Relaxed structures from a DFT study of the reaction InCl(g) → InCl* (adsorption of a growth species) on clean GaAs(001)-c(4×4)α

They can include metastable forms and reference structures, such as a clean host or a free molecule. Learned potentials proposed many of the starting structures, and made any amorphous part.

A slab (As35ClGa27H12In), relaxed in r2SCAN+rVV10 with the first 28 atoms held:
76
Lattice="11.2954 0 0 0 11.2954 0 0 0 25" pbc="T T F"
H 0.589 0.589 6
H 6.237 0.589 6
H 2.235 2.235 6
H 7.882 2.235 6
H 5.058 5.058 6
H 10.706 5.058 6
H 0.589 6.237 6
H 6.237 6.237 6
H 2.235 7.882 6
H 7.882 7.882 6
H 5.058 10.706 6
H 10.706 10.706 6
As 1.412 1.412 6.994
As 7.06 1.412 6.994
As 4.236 4.236 6.994
As 9.883 4.236 6.994
As 1.412 7.06 6.994
As 7.06 7.06 6.994
As 4.236 9.883 6.994
As 9.883 9.883 6.994
Ga 2.824 0 8.406
Ga 8.472 0 8.406
Ga 0 2.824 8.406
Ga 5.648 2.824 8.406
Ga 2.824 5.648 8.406
Ga 8.472 5.648 8.406
Ga 0 8.472 8.406
Ga 5.648 8.472 8.406
As 9.877 1.434 9.811
As 4.232 1.459 9.826
As 1.461 4.231 9.817
As 7.095 4.206 9.815
As 4.202 7.098 9.808
As 9.889 7.104 9.825
As 1.437 9.877 9.82
As 7.103 9.889 9.819
Ga 0.027 0.031 11.224
Ga 5.696 0.047 11.214
Ga 5.604 5.616 11.166
Ga 0.064 5.696 11.208
Ga 2.899 2.905 11.276
Ga 8.559 2.881 11.254
Ga 2.89 8.555 11.262
Ga 8.595 8.602 11.252
As 7.069 7.097 12.427
As 1.459 1.466 12.606
As 10.029 4.235 12.627
As 7.126 1.465 12.652
As 1.481 7.119 12.663
As 4.245 10.008 12.65
As 4.259 4.277 12.764
As 9.97 9.97 12.762
Ga 8.44 5.65 13.768
Ga 5.65 8.431 13.848
Ga 2.839 0.152 14.124
Ga 5.635 2.737 14.125
Ga 0.158 2.85 14.141
Ga 0.283 8.669 14.142
Ga 8.666 0.268 14.151
Ga 2.751 5.656 14.177
As 9.853 7.1 15.164
As 7.067 9.901 15.226
As 7.104 4.357 15.38
As 4.357 7.118 15.502
As 10.171 1.394 15.713
As 4.223 1.473 15.669
As 1.464 4.235 15.721
As 1.399 10.169 15.709
Ga 9.236 3.54 16.079
Ga 3.576 9.308 16.142
Ga 6.451 6.397 16.535
As 8.198 8.191 16.643
As 10.788 5.401 16.72
As 5.397 10.892 16.788
Cl 6.477 5.921 18.787
In 9.174 6.831 19.144

A slab (As35ClGa27H12In), relaxed in r2SCAN+rVV10 with the first 28 atoms held:
76
Lattice="11.2954 0 0 0 11.2954 0 0 0 25" pbc="T T F"
H 0.589 0.589 6
H 6.237 0.589 6
H 2.235 2.235 6
H 7.882 2.235 6
H 5.058 5.058 6
H 10.706 5.058 6
H 0.589 6.237 6
H 6.237 6.237 6
H 2.235 7.882 6
H 7.882 7.882 6
H 5.058 10.706 6
H 10.706 10.706 6
As 1.412 1.412 6.994
As 7.06 1.412 6.994
As 4.236 4.236 6.994
As 9.883 4.236 6.994
As 1.412 7.06 6.994
As 7.06 7.06 6.994
As 4.236 9.883 6.994
As 9.883 9.883 6.994
Ga 2.824 0 8.406
Ga 8.472 0 8.406
Ga 0 2.824 8.406
Ga 5.648 2.824 8.406
Ga 2.824 5.648 8.406
Ga 8.472 5.648 8.406
Ga 0 8.472 8.406
Ga 5.648 8.472 8.406
As 9.879 1.433 9.817
As 4.229 1.46 9.822
As 1.46 4.229 9.821
As 7.098 4.203 9.81
As 4.202 7.099 9.81
As 9.883 7.11 9.825
As 1.433 9.879 9.817
As 7.11 9.883 9.825
Ga 0.026 0.025 11.234
Ga 5.699 0.055 11.2
Ga 5.623 5.623 11.157
Ga 0.055 5.7 11.199
Ga 2.905 2.904 11.28
Ga 8.545 2.87 11.253
Ga 2.87 8.546 11.255
Ga 8.6 8.6 11.275
As 7.083 7.083 12.459
As 1.462 1.462 12.612
As 9.993 4.253 12.614
As 4.252 9.995 12.617
As 7.116 1.461 12.662
As 1.461 7.117 12.663
As 4.288 4.287 12.751
As 9.972 9.971 12.79
Ga 8.459 5.657 13.839
Ga 5.657 8.46 13.839
Ga 2.862 0.115 14.085
Ga 5.649 2.772 14.14
Ga 0.112 2.863 14.08
Ga 2.773 5.65 14.138
Ga 8.602 0.214 14.183
Ga 0.215 8.602 14.186
As 9.844 7.071 15.307
As 7.073 9.842 15.307
As 7.131 4.32 15.486
As 4.32 7.131 15.486
As 4.238 1.425 15.671
As 10.121 1.452 15.693
As 1.423 4.238 15.664
As 1.452 10.123 15.697
Ga 9.328 3.641 16.202
Ga 6.534 6.533 16.207
Ga 3.641 9.328 16.202
As 10.878 5.45 16.848
As 8.215 8.214 16.82
As 5.452 10.875 16.849
In 1.573 1.58 16.893
Cl 1.463 1.541 19.292

A slab (As35ClGa27H12In), relaxed in r2SCAN+rVV10 with the first 28 atoms held:
76
Lattice="11.2954 0 0 0 11.2954 0 0 0 25" pbc="T T F"
H 0.589 0.589 6
H 6.237 0.589 6
H 2.235 2.235 6
H 7.882 2.235 6
H 5.058 5.058 6
H 10.706 5.058 6
H 0.589 6.237 6
H 6.237 6.237 6
H 2.235 7.882 6
H 7.882 7.882 6
H 5.058 10.706 6
H 10.706 10.706 6
As 1.412 1.412 6.994
As 7.06 1.412 6.994
As 4.236 4.236 6.994
As 9.883 4.236 6.994
As 1.412 7.06 6.994
As 7.06 7.06 6.994
As 4.236 9.883 6.994
As 9.883 9.883 6.994
Ga 2.824 0 8.406
Ga 8.472 0 8.406
Ga 0 2.824 8.406
Ga 5.648 2.824 8.406
Ga 2.824 5.648 8.406
Ga 8.472 5.648 8.406
Ga 0 8.472 8.406
Ga 5.648 8.472 8.406
As 9.876 1.435 9.815
As 4.234 1.459 9.82
As 1.459 4.234 9.82
As 7.099 4.201 9.814
As 4.201 7.099 9.814
As 9.888 7.104 9.821
As 1.436 9.876 9.815
As 7.104 9.888 9.821
Ga 0.015 0.016 11.222
Ga 5.697 0.056 11.211
Ga 5.624 5.623 11.162
Ga 0.056 5.697 11.211
Ga 2.905 2.905 11.268
Ga 8.559 2.881 11.264
Ga 2.881 8.56 11.264
Ga 8.597 8.597 11.253
As 7.09 7.09 12.436
As 1.458 1.458 12.583
As 10.009 4.254 12.639
As 4.254 10.009 12.64
As 7.14 1.448 12.663
As 4.276 4.275 12.748
As 1.448 7.141 12.662
As 9.962 9.962 12.772
Ga 8.449 5.675 13.831
Ga 5.675 8.448 13.832
Ga 2.793 0.105 14.097
Ga 0.104 2.794 14.096
Ga 5.713 2.797 14.115
Ga 2.797 5.713 14.114
Ga 8.644 0.223 14.191
Ga 0.223 8.644 14.191
As 9.816 7.095 15.292
As 7.096 9.816 15.291
As 7.122 4.373 15.433
As 4.375 7.12 15.433
As 4.28 1.417 15.569
As 1.417 4.28 15.568
As 10.165 1.388 15.721
As 1.388 10.164 15.722
Ga 9.269 3.556 16.116
Ga 3.557 9.267 16.116
Ga 6.372 6.37 16.662
As 10.851 5.387 16.792
As 8.161 8.159 16.848
As 5.387 10.85 16.792
In 3.137 3.141 17.746
Cl 5.681 5.675 18.64

A slab (As35ClGa27H12In), relaxed in r2SCAN+rVV10 with the first 28 atoms held:
76
Lattice="11.2954 0 0 0 11.2954 0 0 0 25" pbc="T T F"
H 0.589 0.589 6
H 6.237 0.589 6
H 2.235 2.235 6
H 7.882 2.235 6
H 5.058 5.058 6
H 10.706 5.058 6
H 0.589 6.237 6
H 6.237 6.237 6
H 2.235 7.882 6
H 7.882 7.882 6
H 5.058 10.706 6
H 10.706 10.706 6
As 1.412 1.412 6.994
As 7.06 1.412 6.994
As 4.236 4.236 6.994
As 9.883 4.236 6.994
As 1.412 7.06 6.994
As 7.06 7.06 6.994
As 4.236 9.883 6.994
As 9.883 9.883 6.994
Ga 2.824 0 8.406
Ga 8.472 0 8.406
Ga 0 2.824 8.406
Ga 5.648 2.824 8.406
Ga 2.824 5.648 8.406
Ga 8.472 5.648 8.406
Ga 0 8.472 8.406
Ga 5.648 8.472 8.406
As 9.879 1.433 9.817
As 4.229 1.46 9.822
As 1.46 4.229 9.822
As 7.099 4.203 9.81
As 4.203 7.099 9.81
As 9.883 7.11 9.825
As 1.432 9.879 9.817
As 7.11 9.883 9.826
Ga 0.024 0.024 11.235
Ga 5.699 0.055 11.2
Ga 5.624 5.624 11.157
Ga 0.054 5.699 11.2
Ga 2.905 2.905 11.281
Ga 8.545 2.87 11.253
Ga 2.87 8.545 11.253
Ga 8.601 8.601 11.276
As 7.083 7.083 12.46
As 1.462 1.462 12.611
As 9.994 4.251 12.616
As 4.252 9.993 12.616
As 7.117 1.461 12.661
As 1.461 7.117 12.661
As 4.287 4.288 12.751
As 9.971 9.971 12.792
Ga 8.462 5.658 13.84
Ga 5.658 8.462 13.84
Ga 2.859 0.111 14.084
Ga 5.655 2.775 14.138
Ga 0.112 2.858 14.084
Ga 2.775 5.655 14.138
Ga 8.602 0.217 14.187
Ga 0.218 8.603 14.187
As 9.844 7.072 15.309
As 7.072 9.844 15.31
As 7.132 4.321 15.486
As 4.321 7.133 15.486
As 4.241 1.423 15.662
As 10.123 1.448 15.698
As 1.422 4.242 15.663
As 1.449 10.124 15.698
Ga 9.328 3.638 16.201
Ga 6.535 6.535 16.206
Ga 3.638 9.329 16.202
As 10.877 5.449 16.849
As 8.215 8.215 16.822
As 5.449 10.878 16.849
In 1.586 1.585 16.908
Cl 1.52 1.501 19.308

A slab (As35ClGa27H12In), relaxed in r2SCAN+rVV10 with the first 28 atoms held:
76
Lattice="11.2954 0 0 0 11.2954 0 0 0 25" pbc="T T F"
H 0.589 0.589 6
H 6.237 0.589 6
H 2.235 2.235 6
H 7.882 2.235 6
H 5.058 5.058 6
H 10.706 5.058 6
H 0.589 6.237 6
H 6.237 6.237 6
H 2.235 7.882 6
H 7.882 7.882 6
H 5.058 10.706 6
H 10.706 10.706 6
As 1.412 1.412 6.994
As 7.06 1.412 6.994
As 4.236 4.236 6.994
As 9.883 4.236 6.994
As 1.412 7.06 6.994
As 7.06 7.06 6.994
As 4.236 9.883 6.994
As 9.883 9.883 6.994
Ga 2.824 0 8.406
Ga 8.472 0 8.406
Ga 0 2.824 8.406
Ga 5.648 2.824 8.406
Ga 2.824 5.648 8.406
Ga 8.472 5.648 8.406
Ga 0 8.472 8.406
Ga 5.648 8.472 8.406
As 9.875 1.437 9.817
As 4.234 1.458 9.821
As 1.461 4.231 9.819
As 7.1 4.2 9.815
As 4.202 7.098 9.813
As 9.885 7.105 9.819
As 1.436 9.879 9.814
As 7.103 9.889 9.822
Ga 0.022 0.023 11.223
Ga 5.699 0.057 11.215
Ga 5.616 5.614 11.161
Ga 0.053 5.695 11.201
Ga 2.904 2.904 11.272
Ga 8.556 2.879 11.27
Ga 2.886 8.565 11.258
Ga 8.598 8.601 11.253
As 7.09 7.08 12.429
As 1.468 1.452 12.597
As 10.016 4.251 12.639
As 1.443 7.146 12.643
As 4.243 10.02 12.643
As 7.128 1.459 12.673
As 4.283 4.262 12.754
As 9.967 9.968 12.766
Ga 8.447 5.665 13.827
Ga 5.697 8.477 13.805
Ga 2.842 0.154 14.138
Ga 0.112 2.794 14.103
Ga 2.76 5.684 14.077
Ga 8.647 0.234 14.177
Ga 5.657 2.74 14.16
Ga 0.24 8.656 14.177
As 9.816 7.114 15.263
As 7.102 9.831 15.283
As 7.112 4.368 15.429
As 4.366 7.125 15.411
As 1.443 4.272 15.618
As 10.168 1.387 15.723
As 4.234 1.462 15.689
As 1.391 10.163 15.72
Ga 9.259 3.552 16.107
Ga 3.578 9.31 16.103
Ga 6.416 6.407 16.599
As 10.833 5.403 16.751
As 8.182 8.187 16.818
As 5.402 10.862 16.794
In 2.77 5.832 17.821
Cl 5.692 5.82 18.648

A slab (As35ClGa27H12In), relaxed in r2SCAN+rVV10 with the first 28 atoms held:
76
Lattice="11.2954 0 0 0 11.2954 0 0 0 25" pbc="T T F"
H 0.589 0.589 6
H 6.237 0.589 6
H 2.235 2.235 6
H 7.882 2.235 6
H 5.058 5.058 6
H 10.706 5.058 6
H 0.589 6.237 6
H 6.237 6.237 6
H 2.235 7.882 6
H 7.882 7.882 6
H 5.058 10.706 6
H 10.706 10.706 6
As 1.412 1.412 6.994
As 7.06 1.412 6.994
As 4.236 4.236 6.994
As 9.883 4.236 6.994
As 1.412 7.06 6.994
As 7.06 7.06 6.994
As 4.236 9.883 6.994
As 9.883 9.883 6.994
Ga 2.824 0 8.406
Ga 8.472 0 8.406
Ga 0 2.824 8.406
Ga 5.648 2.824 8.406
Ga 2.824 5.648 8.406
Ga 8.472 5.648 8.406
Ga 0 8.472 8.406
Ga 5.648 8.472 8.406
As 4.225 1.458 9.818
As 9.868 1.454 9.82
As 1.457 4.225 9.818
As 7.09 4.22 9.809
As 4.219 7.09 9.809
As 9.885 7.098 9.817
As 1.452 9.871 9.821
As 7.098 9.885 9.817
Ga 0.024 0.026 11.199
Ga 5.673 0.036 11.206
Ga 5.604 5.606 11.193
Ga 0.036 5.673 11.206
Ga 8.58 8.581 11.243
Ga 2.927 2.927 11.276
Ga 8.557 2.928 11.262
Ga 2.926 8.558 11.26
As 7.078 7.08 12.451
As 1.467 1.466 12.562
As 7.067 1.519 12.585
As 1.518 7.067 12.585
As 9.964 4.297 12.704
As 4.297 9.963 12.702
As 9.96 9.96 12.726
As 4.274 4.274 12.797
Ga 8.37 5.715 13.95
Ga 8.516 0.224 14.003
Ga 5.713 8.37 13.952
Ga 0.223 8.517 14.004
Ga 2.907 0.217 14.067
Ga 0.219 2.906 14.068
Ga 5.703 2.782 14.196
Ga 2.781 5.704 14.196
As 9.891 7.149 15.282
As 7.149 9.891 15.282
As 9.977 1.508 15.477
As 1.507 9.978 15.478
As 7.003 4.443 15.556
As 4.439 7.004 15.558
As 4.239 1.467 15.686
As 1.47 4.239 15.686
Ga 9.174 3.678 16.17
Ga 3.673 9.174 16.172
As 10.881 5.405 16.792
As 8.724 8.724 16.825
As 5.404 10.879 16.793
In 10.681 10.683 16.933
Ga 6.398 6.4 17.306
Cl 11.16 11.168 19.189

A slab (As35ClGa27H12In), relaxed in r2SCAN+rVV10 with the first 28 atoms held:
76
Lattice="11.2954 0 0 0 11.2954 0 0 0 25" pbc="T T F"
H 0.589 0.589 6
H 6.237 0.589 6
H 2.235 2.235 6
H 7.882 2.235 6
H 5.058 5.058 6
H 10.706 5.058 6
H 0.589 6.237 6
H 6.237 6.237 6
H 2.235 7.882 6
H 7.882 7.882 6
H 5.058 10.706 6
H 10.706 10.706 6
As 1.412 1.412 6.994
As 7.06 1.412 6.994
As 4.236 4.236 6.994
As 9.883 4.236 6.994
As 1.412 7.06 6.994
As 7.06 7.06 6.994
As 4.236 9.883 6.994
As 9.883 9.883 6.994
Ga 2.824 0 8.406
Ga 8.472 0 8.406
Ga 0 2.824 8.406
Ga 5.648 2.824 8.406
Ga 2.824 5.648 8.406
Ga 8.472 5.648 8.406
Ga 0 8.472 8.406
Ga 5.648 8.472 8.406
As 9.88 1.434 9.82
As 4.23 1.463 9.814
As 1.464 4.229 9.814
As 7.105 4.195 9.827
As 4.195 7.105 9.827
As 9.882 7.103 9.809
As 1.434 9.881 9.818
As 7.103 9.882 9.81
Ga 0.014 0.014 11.235
Ga 5.692 0.049 11.187
Ga 5.621 5.62 11.168
Ga 0.048 5.692 11.184
Ga 8.592 8.592 11.243
Ga 2.91 2.908 11.269
Ga 8.575 2.874 11.286
Ga 2.875 8.579 11.284
As 7.095 7.093 12.431
As 7.154 1.395 12.645
As 1.463 1.461 12.594
As 1.393 7.158 12.638
As 10.049 4.249 12.652
As 4.248 10.052 12.653
As 4.273 4.27 12.756
As 9.948 9.949 12.772
Ga 8.486 5.688 13.808
Ga 5.692 8.489 13.803
Ga 5.708 2.717 14.072
Ga 0.139 2.781 14.143
Ga 2.719 5.713 14.057
Ga 2.782 0.141 14.151
Ga 8.644 0.185 14.217
Ga 0.182 8.642 14.215
As 7.178 4.281 15.296
As 4.287 7.172 15.285
As 9.751 7.074 15.38
As 7.077 9.749 15.379
As 4.29 1.47 15.643
As 1.471 4.296 15.625
As 10.179 1.35 15.74
As 1.349 10.169 15.738
Ga 9.304 3.526 16.125
Ga 3.525 9.292 16.116
Ga 6.046 6.043 16.53
As 10.85 5.359 16.84
As 5.356 10.837 16.839
As 7.948 7.948 16.928
In 3.968 4.016 17.299
Cl 2.956 3.198 19.295

A slab (As35ClGa27H12In), relaxed in r2SCAN+rVV10 with the first 28 atoms held:
76
Lattice="11.2954 0 0 0 11.2954 0 0 0 25" pbc="T T F"
H 0.589 0.589 6
H 6.237 0.589 6
H 2.235 2.235 6
H 7.882 2.235 6
H 5.058 5.058 6
H 10.706 5.058 6
H 0.589 6.237 6
H 6.237 6.237 6
H 2.235 7.882 6
H 7.882 7.882 6
H 5.058 10.706 6
H 10.706 10.706 6
As 1.412 1.412 6.994
As 7.06 1.412 6.994
As 4.236 4.236 6.994
As 9.883 4.236 6.994
As 1.412 7.06 6.994
As 7.06 7.06 6.994
As 4.236 9.883 6.994
As 9.883 9.883 6.994
Ga 2.824 0 8.406
Ga 8.472 0 8.406
Ga 0 2.824 8.406
Ga 5.648 2.824 8.406
Ga 2.824 5.648 8.406
Ga 8.472 5.648 8.406
Ga 0 8.472 8.406
Ga 5.648 8.472 8.406
As 9.876 1.436 9.817
As 4.234 1.459 9.819
As 1.459 4.234 9.819
As 7.095 4.205 9.817
As 4.205 7.096 9.817
As 9.882 7.109 9.819
As 1.436 9.876 9.817
As 7.109 9.882 9.819
Ga 0.03 0.03 11.226
Ga 5.702 0.049 11.198
Ga 5.619 5.619 11.176
Ga 0.049 5.703 11.198
Ga 2.909 2.909 11.269
Ga 8.551 2.878 11.262
Ga 2.878 8.551 11.262
Ga 8.597 8.597 11.263
As 7.087 7.088 12.462
As 1.469 1.469 12.594
As 10.012 4.25 12.624
As 4.25 10.012 12.624
As 7.126 1.449 12.659
As 1.449 7.126 12.659
As 4.275 4.275 12.762
As 9.971 9.971 12.766
Ga 8.475 5.664 13.839
Ga 5.664 8.476 13.839
Ga 2.873 0.165 14.098
Ga 5.64 2.723 14.129
Ga 0.164 2.873 14.097
Ga 2.724 5.64 14.13
Ga 8.628 0.212 14.17
Ga 0.213 8.628 14.17
As 9.84 7.1 15.305
As 7.1 9.84 15.306
As 7.124 4.293 15.455
As 4.293 7.124 15.456
As 10.14 1.45 15.646
As 1.449 10.139 15.647
As 4.231 1.466 15.679
As 1.466 4.231 15.679
Ga 9.331 3.626 16.157
Ga 6.503 6.502 16.164
Ga 3.626 9.331 16.157
As 10.904 5.426 16.821
As 8.19 8.189 16.848
As 5.426 10.904 16.821
In 0.638 0.644 17.924
Cl 10.152 10.169 18.3
